Calculations on a slab model of the (001) surface of CmAs (roughly 12 Å in thickness, erbium in place of the outermost curium) with DFT (PBEsol) yield a magnetization M of 2.38 μ_B/atom. With DFT (r2SCAN), we obtain for Ba2SmCu3O6 in No. 123 a magnetization M of 0.38 μ_B/atom.